When the (110) surface of Pt4PdZn5 (P4/mmm, #123) (8.0 Å thick layer) is calculated with MS0 (remark: doubtful), the near-Fermi-level density of states (DOS, window half-width ≈ 0.2 eV) is 0.425 states/eV per atom.
When the neutral Sb vacancy (9-fold site) in CaCu6Sb4 (P3, #143) (33 atoms per supercell) is calculated with DFT-PBEsol, the near-Fermi-level density of states (DOS, window half-width ≈ 0.4 eV) is 0.369 states/eV per atom.
When ZrIrSb (P-42m, #111) is calculated with DFT-PBEsol, the near-Fermi-level density of states (DOS, window half-width ≈ 0.4 eV) is 0.334 states/eV per atom, the G_VRH is 61.98 GPa, the modulus of elasticity (Hill average) is 163.5 GPa, the C11 is 244.5 GPa, the C12 is 105.8 GPa and the C13 is 104.3 GPa.
When a neutral Rh antisite on the La site (9-fold site) in La8RhGe5 (I-4, #82) (28-atom host supercell, chemical potentials taken from the elemental phases) is calculated with DFT-r2SCAN, the formation energy is 1.71 eV.
When CsScCdCl6 (P312, #149) is calculated with DFT (LDA), the electron effective mass m* is 1.31 m₀.
We ran HISS on the (010) surface of Au6In2Sn (C2/m) (8.0 Å film) and found that its calculated band gap is 0.00 eV.
When a slab cut parallel to the (11-20) plane of RuAgCu2 (t ≈ 8 Å, outermost Ag atoms replaced with Pt) is calculated with DFT (LDA), the near-Fermi-level density of states (DOS, window half-width ≈ 0.2 eV) is 0.826 states/eV per atom.
When the (010) surface of Ga4N2PAs (Cm, #8) (8.8 Å thick layer) is calculated with DFT (LDA) (remark: doubtful: it includes the strain energy of another functional's geometry), the surface energy σ is 0.37 J/m2.
When the (311) surface of fluorite-type PtIn2 (3.8 Å thick layer) is calculated with r2SCAN+SOC, the near-Fermi-level density of states (DOS, window half-width ≈ 0.2 eV) is 0.714 states/eV per atom.
When a neutral Zr antisite on the In site in ScZr9In2 (P4/mmm, #123) (24-atom host supercell, chemical potentials taken from the elemental phases) is calculated with AM05 (remark: doubtful: it includes the strain energy of another functional's geometry), the formation energy is 1.53 eV.
We ran r2SCAN-L on a neutral N interstitial in Nb7Mo5 (Cmmm, #65) (in the molybdenum-rich limit, using a cell of 24 atoms) (remark: doubtful: it includes the strain energy of another functional's geometry) and found that its formation energy is -1.74 eV.
When Se substituting for Te in MgY2Te4 (I41/amd) (1 in 16) is calculated with DFT-PBEsol, the unit-cell edge length a is 8.739 Å, the lattice constant c is 12.33 Å, the mean dopant-site bond length (CN = 4) is 2.805 Å and the atomic volume change ΔΩ/Ω0 is -1.392 %.
We ran MACE-MPA-0 (machine-learned potential) on the (110) surface of IrRhAl2 (Fm-3m) (8.4 Å film) and found that its surface energy σ is 1.90 J/m2.
When the (010) surface of ZrCoSi (P21/m, #11) (5.7 Å thick layer) is calculated with MACE-MPA-0 (machine-learned potential), the surface energy σ is 2.28 J/m2.
We ran PBEsol+D3 on the neutral Ga vacancy (next to 3 As and 1 P) in Ga3AlPAs3 (P3m1, #156) (32 atoms per supercell) (remark: doubtful) and found that its net spin magnetization integrated over the cell is 1.041 Bohr magnetons.
We ran SCAN on BaSrNiPtPb6 (Amm2, #38) (remark: doubtful: it includes the strain energy of another functional's geometry) and found that its formation energy referenced to the Amm2 phases of BaSrPt2Pb6 and BaSrNi2Pb6 is 0.167 meV per atom.
When Cs2RbCr3Se6 (Cm, #8) is calculated with DFT-HSE06, the calculated band gap is 1.70 eV.
We ran DFT-r2SCAN on LaMn7O12 (Im-3, #204) and found that its unit-cell edge length a is 7.457 Å.
Experimentally, undoped Al2Te3 (phase not stated) has a band gap of 2.5 eV. We ran DFT-HSE06 on substitutional Pb on the Al site (site 2 of 2) in Al2Te3 (Cc, #9) (1/24 substitution) and found that its calculated maximum gap around the Fermi energy is 1.535 eV and its calculated energy of the lowest unoccupied state relative to the highest occupied state is 0.000 eV.
We ran HISS on Mn substituting for Ti (site 1 of 2) in Ti3Pt2PdZn2Al (Amm2) (16.7% Mn) (remark: doubtful: the cells may be in different spin or electronic states, so their differences needn't come from the stated change) and found that its near-Fermi-level density of states (DOS, window half-width ≈ 0.4 eV) is 0.308 states/eV per atom.
We ran DFT-r2SCAN on the (110) surface of Ba4SbBr5 (C2/m, #12) (4.7 Å thick layer) and found that its calculated band gap is 1.28 eV.
Measurements on GaN (F-43m) find a band gap of 3.3 eV (zincblende, direct). When beta-GaN is calculated with WC, the calculated maximum gap around the Fermi energy is 1.813 eV and the calculated energy of the lowest unoccupied state relative to the highest occupied state is 1.813 eV.
When Cu2In3Ga3P4S4 (I222, #23) is calculated with SOGGA11, the V/N is 21.5 Å³/atom.
When a neutral Cu interstitial in CuNiIrS4 (Imma, #74) (28-atom host supercell, chemical potentials taken from the elemental phases) is calculated with DFT-r2SCAN (remark: doubtful: it includes the strain energy of another functional's geometry), the formation energy is 1.00 eV.
We ran r2SCAN+SOC on La2AgF8 (C2/m, #12) and found that its calculated band gap is 0.00 eV.
We ran DFT-r2SCAN on the (001) surface of AuSn3Sb (P21/c, #14) (5.9 Å thick layer) (remark: doubtful) and found that its near-Fermi-level density of states (DOS, window half-width ≈ 0.2 eV) is 0.492 states/eV per atom.
We ran DFT-PBEsol on the (010) surface of ScHf5C6 (C2/m, #12) (4.9 Å thick layer) and found that its near-Fermi-level density of states (DOS, window half-width ≈ 0.2 eV) is 0.539 states/eV per atom.
We ran DFT-HSE06 on a 2D slab of PbClI (P3m1, #156) (4-layer) (remark: doubtful) and found that its CBM depth below vacuum is 3.58 eV.
When Cl substituting for Te (site 3 of 4) in Mo3VS4Te4 (Pm) (1 in 8) is calculated with r2SCAN+D3(BJ), the energy of substitution is -0.38 eV.
We ran BEEF-vdW on the (10-10) surface of La3IrNi2Sn3 (P-62m, #189) (6.4 Å thick layer) and found that its calculated band gap is 0.00 eV.
When MgCd5Te6 (P2, #3) is calculated with DFT-HSE06, the calculated maximum gap around the Fermi energy is 1.763 eV and the calculated energy of the lowest unoccupied state relative to the highest occupied state is 1.763 eV.
When the (010) surface of CrNiP (Pnma, #62) (5.2 Å thick layer) is calculated with DFT-HSE06 (remark: not the ground state), the near-Fermi-level density of states (DOS, window half-width ≈ 0.2 eV) is 0.253 states/eV per atom, the spin polarization around the Fermi energy is 1.73 % and the maximum site-projected spin moment is 3.426 Bohr magnetons.